crystal & symmetry & case & functional & remark & result \\
\hline
amorphous InGaZnO4 of low density (5.24 g/cm³) & - & O atom (bonded to 2 Ga and 1 Zn at 1.83 to 2.09 Å), defect-free, quenched sample 5 & DFT (r2SCAN) & such values missed their lab check; a learned potential made the glass & ¹⁷O NMR quadrupolar coupling parameter C_Q 4.62 MHz; asymmetry η$_Q$ of the quadrupole coupling tensor 0.68 \\
Ti(CH$_3$)Cl$_3$ adsorbed on the N/Ti-terminated TiN(100) surface & - & - & detailed balance with unit sticking on optB88-vdW//rev-vdW-DF2 & the same calculation in rev-vdW-DF2 missed its lab check on binding energies & log10 of the desorption rate constant in s⁻¹ at 200 °C -18.3; log10 of the desorption rate constant in s⁻¹ at 300 °C -11.9; log10 of the desorption rate constant in s⁻¹ at 400 °C -7.3 \\
gaseous Ti(O)H2⁻ & - & doublet, anion of: dihydridooxotitanium & ωB97X-D3(BJ) & - & vibrational wavenumber in the harmonic approximation (mode 1 out of 6, lowest first) 286 cm⁻¹; vibrational wavenumber in the harmonic approximation (mode 2 out of 6, lowest first) 461 cm⁻¹; vibrational wavenumber in the harmonic approximation (mode 3 out of 6, lowest first) 560 cm⁻¹; vibrational wavenumber in the harmonic approximation (mode 4 out of 6, lowest first) 999 cm⁻¹; vibrational wavenumber in the harmonic approximation (mode 5 out of 6, lowest first) 1332 cm⁻¹; vibrational wavenumber in the harmonic approximation (mode 6 out of 6, lowest first) 1333 cm⁻¹ \\
Mo(110) with 0.9 Cl per nm² on its terrace & - & etch step *MoOCl3 + *Cl → MoOCl4(g) (the Mo is an adatom, and takes Cl from the terrace), 1.12 nm² cell & r2SCAN+rVV10 & - & ΔZPE of reaction with the products at infinite separation 0.01 eV \\
first transition state for Si-N bond cleavage in the silicon nitride cluster model Si(NH2)3-NHSi(OH)3 by HF in water & - & 3 further explicit waters, etchant at 1 mol/L, associative path; at this point: Si-F forms & B3LYP-D4/C-PCM & - & r(Si–N_leaving) 1.718 angstrom; imaginary-mode frequency ν$_i$ (magnitude) 132 cm⁻¹; Si-F distance (forming bond) 2.495 angstrom; bond angle between the attacking and departing groups 84 degrees \\
adsorbed CF on alpha-cristobalite SiO$_2$(101), 4.9 single SiOH/nm² & - & coverage 0.61 per nm², reacted: CHOF (with OH from the surface, on Si) & rev-vdW-DF2//r2SCAN+rVV10 & the same calculation in r2SCAN+rVV10 missed its lab check; other products may be lower & adsorption energy of the reacted state relative to the gas-phase molecule (negative if exothermic) -2.07 eV \\
dissociative electron ionisation of isolated SnCl(OH) (products: SnCl, OH⁺, 2 e⁻) & - & - & r2SCAN-D4//ωB97X-D3(BJ) & not checked against measurements & thermodynamic energy threshold E$_{thr}$ at 0 K 16.95 eV \\
Cp-covered Si-terminated Mo$_3$Si(110) & - & surface cell area 2.03 nm² & optB88-vdW//rev-vdW-DF2 & not checked against measurements & average formation energy per adsorbate with respect to CH$_4$ and H$_2$ gases, 3.9 adsorbates/nm² 5.48 eV; average formation energy per adsorbate with respect to CH$_4$ and H$_2$ gases, 4.4 adsorbates/nm² 5.57 eV; average formation energy per adsorbate with respect to CH$_4$ and H$_2$ gases, 4.9 adsorbates/nm² 5.76 eV; average formation energy per adsorbate with respect to CH$_4$ and H$_2$ gases, 5.9 adsorbates/nm² 6.02 eV \\
formation of OsO$_2$(NH$_2$O)(OH) from OsO$_4$ and NH$_3$ via gas-phase addition & - & - & transition-state theory with Eckart tunneling on CCSD(T)//ωB97X-D3(BJ) & not checked against measurements; may be far slower at low pressure; its basis overbinds saddles with such heavy atoms, so the barrier is probably too low & log10 of the high-pressure-limit rate constant (cm³ molecule⁻¹ s⁻¹) at 100 °C -36.2; log10 of the high-pressure-limit rate constant (cm³ molecule⁻¹ s⁻¹) at 200 °C -31.3; log10 of the high-pressure-limit rate constant (cm³ molecule⁻¹ s⁻¹) at 300 °C -28.0; log10 of the high-pressure-limit rate constant (cm³ molecule⁻¹ s⁻¹) at 400 °C -25.7 \\
non-crystalline In–Ga–Zn oxide with [In]:[Ga]:[Zn] = 4:2:3 & - & Ga atom (bonded to 5 O; 3.76 Å from the defect) at interstitial H (charge -1; as H on metal; nearest metals In at 1.9 Å, In at 1.9 Å, Zn at 3.5 Å, Zn at 3.5 Å and In at 3.6 Å) & DFT (r2SCAN) & not checked against measurements; a learned potential made the glass; usually not the lowest form at this charge; includes a lasting rearrangement of the glass; without the cell's charged background, about 0.2 eV higher per unit of positive charge; with the core hole its sign may differ & initial-state chemical shift of the Ga 1s binding energy from its mean in the defect-free film -0.11 eV; change in the atom's initial-state Ga 1s binding energy on introducing the defect -0.06 eV \\
alpha-quartz GeO2 & P3121 & C on O's site & DFT (r2SCAN) & this charge state isn't settled & nearest-neighbor C-O distance (charge state +4) 1.13 angstrom; displacement of C from the lattice site in charge state +4 1.21 angstrom; nearest-neighbor C-O distance (charge state +2) 1.22 angstrom; displacement of C from the lattice site in charge state +2 0.40 angstrom; nearest-neighbor C-O distance (charge state 0) 1.21 angstrom; displacement of C from the lattice site in charge state 0 0.36 angstrom \\
an extra Zn atom in hydrogenated amorphous carbon (a-C:H) with 36% H & - & charge 0, mean over cells' lowest sites & DFT (r2SCAN) & the glass is a bond-switching model & net atomic charge of Zn from Bader analysis 0.77 e; total spin magnetic moment 0 μ_B \\
amorphous Y2Si2O7 & - & reaction Si-O + H2O → Si-OH + H-O of one molecule with one Si-O bond, at one 1.7 Å bond picked for a low product, with the attacked Si bonded to 4 O, and the leaving O to 2 Si and 1 Y at angles of 128° and 139° to the bond & r2SCAN+rVV10 & a learned potential made the glass & calculated Γ-point band gap of the cell before the molecule is introduced 4.90 eV; calculated zone-center band gap of the supercell with the intact molecule next to the reaction site 4.87 eV; calculated E$_g$ (supercell, Γ, product state) 4.84 eV \\
reaction Cu(Me-amd)* → Cu(CH3NC(CH3)NCH2)* + H* on Cu(111) & - & Me-amd: N,N'-dimethylacetamidinate & rev-vdW-DF2 & this method puts whole depositions too far uphill & reaction energy with each species adsorbed separately 0.60 eV \\
NbRu & P4/mmm & r²SCAN geometry & r2SCAN with spin–orbit coupling + Boltzmann transport with a constant mean free path & not checked against measurements; the lattice has imaginary phonons at 295 K in one or more functionals & orbital contribution to the transverse MR ratio (3-axis avg., B·λ = 100 T·nm) 0.40 %; orbital contribution to the transverse MR ratio (3-axis avg., B·λ = 1000 T·nm) 19 %; relative resistivity change from orbital motion in a longitudinal magnetic field, averaged over three axes at Bℓ = 100 T nm 0.19 %; relative resistivity change from orbital motion in a longitudinal magnetic field, averaged over three axes at Bℓ = 1000 T nm 7.3 % \\
amorphous Al$_2$O$_3$ with 7.2 OH per 100 Å² of surface & - & reaction BuPO3H2 → O2P(OH)Bu* + H* (by O-H scission; BuPO3H2 = butylphosphonic acid), 1.11 nm² supercell & optB88-vdW//r2SCAN+rVV10 & r2SCAN+rVV10 missed its lab check on barriers; one patch of a glass that a learned potential made; other bonds change too; the slab has a lower form & activation energy E$_a$ referenced to the adsorbed state 0.83 eV; transition-state energy relative to the separated reactants -1.79 eV \\
Al(Me-amd)Cl$_2$* on mixed Al/Co-terminated CoAl(110) & - & Me-amd: N,N'-dimethylacetamidinate & detailed balance with unit sticking on optB88-vdW//rev-vdW-DF2 & the same calculation in rev-vdW-DF2 missed its lab check on binding energies & log10 of the desorption rate constant in s⁻¹ at 200 °C -0.3; log10 of the desorption rate constant in s⁻¹ at 300 °C 3.3; log10 of the desorption rate constant in s⁻¹ at 400 °C 5.9 \\
an O vacancy near the interface of SiO2 on Si3N4 & - & 0.2 Å into the amorphous Si3N4 from interface 1, at a site bonded to 2 Si & TASK & one site in one model; the carrier is trapped on other atoms nearby; the same calculation in HSE06 missed its lab check & thermodynamic transition level ε(0/-1) relative to the valence band maximum of amorphous Si$_3$N$_4$ 3.08 eV \\
H/Si(111) (1 ML, on-top sites) & - & ordered monolayer of the alkyne C14H26 (Si-H* + R-C≡CH → Si-CH=CHR*, R = dodecyl) & rev-vdW-DF2 & this kind of calculation missed its lab check & energetically most favorable coverage on a per-molecule basis (out of 3.13, 3.91 and 5.21) 3.91 molecules/nm² \\
HO$_2$⁻ dissolved in water & - & singlet, protonated at O; ligand, in any protonation state: peroxide & B3LYP-D4/C-PCM with 12 explicit outer waters & - & average number of H-bonds donated to outer-shell waters 1; average hydrogen-bond number ⟨N$_{HB}$⟩ (donor: outer waters, acceptor: solute) 4.7 \\
amorphous In-Zn mixed oxide with a molar In-to-Zn ratio of 1:2 & - & O atom (bonded to 2 In and 2 Zn at 1.95 to 2.60 Å), no defects, quench #1 & LAK on r2SCAN geometries & such values missed their lab check; a learned potential made the glass & ¹⁷O NMR quadrupolar coupling parameter C_Q -1.56 MHz \\
hydroxylated m-HfO$_2$($\bar{1}$11) slab with 2.3 singly coordinated and 2.3 bridge-bonded OH groups per nm² of surface & - & O atom (bonded to C, and to Hf of the surface; one of 2 alike) of intact adsorbed tricarbonyl(2,3-dimethylbutadiene)ruthenium, surface coverage 0.76 nm⁻² & PBEsol ΔSCF on r2SCAN+rVV10 geometries & its lab check passed, but had no case like this & O 1s core ionization energy (relative to the vacuum level of the surface with no adsorbate, calibrated using one experimental peak) 539.13 eV; ΔE$_B$(O 1s) relative to the substrate line 3.78 eV \\
Ca/O co-substituted wurtzite AlN (2.08% of cation sites Ca, 2.08% of anion sites O) & - & fully relaxed Al$_{47}$CaN$_{47}$O supercell, one special quasi-random structure & DFT (LDA) & - & ε$_⊥$^S (static, E ⊥ c) 8.12; static k value along c at fixed strain 9.72 \\
pair of neutral Si and Te atoms in vacuum & - & lowest-energy electronic solution found, interaction potential in units of the bare nucleus–nucleus Coulomb energy & scalar-relativistic r2SCAN & not checked against measurements & screening function at an interatomic distance of 0.25 Å 0.185; screening function at an interatomic distance of 0.3 Å 0.148; screening function at an interatomic distance of 0.35 Å 0.120; screening function at an interatomic distance of 0.4 Å 0.0964; screening function at an interatomic distance of 0.45 Å 0.0785; screening function at an interatomic distance of 0.5 Å 0.0648 \\